Calculated properties

Compound & Space group & System & Method & Remark & Result & measured \\
\hline
MgSc14Hf & P4/mmm & neutral Sc vacancy (site 5 of 5), 32-atom cell, from the pure elements & DFT-HSE06 & doubtful: it includes the strain energy of another functional's geometry & defect formation energy 1.81 eV & - \\
BaZn₂B₂O₆ & P-1 & Al incorporated on the Zn sublattice (AlZn), 1 in 6 & DFT-r2SCAN & - & lattice parameter a 4.964 Å; unit-cell parameter b 5.063 Å; c lattice constant 6.938 Å; average bond length at the dopant site (4 nearest neighbors) 1.756 Å; atomic volume change ΔΩ/Ω_0 -0.590 % & - \\
UPd2Ge2 & I4/mmm & - & DFT-PBEsol & not the ground state & density of states within about 0.2 eV of the Fermi energy 1.773 states/eV per atom; spin polarization near the Fermi level 57.70 %; highest spin magnetic moment among all atomic sites 2.014 μB & ordered moment = 2 μB (ThCr2Si2 type, for U) \\
magnesium thallium chloride MgTl₂Cl₄ & C2/m & (010) surface plane, 9.5 Å film & HISS & - & computed minimum direct band gap 4.910 eV & - \\
ZrSeTe & - & neutral Zr monovacancy (VZr) in a sheet, 36-atom cell & DFT-HSE06 & - & computed largest gap near E_F 1.119 eV; computed E_LUMO − E_HOMO 1.119 eV & - \\
In₅NAs₄ & I-4 & neutral As self-interstitial (Asᵢ), 30-atom cell, from the pure elements & DFT-PBEsol & - & defect formation energy 2.59 eV & - \\
Ba₂SrIn intermetallic & P4mm & - & DFT-r2SCAN & - & lattice parameter a 4.224 Å; c lattice constant 11.19 Å & - \\
V₂GaC MAX phase & - & (10-10) surface plane, 10.0 Å film & DFT-HSE06 & - & computed E_gap 0.00 eV & - \\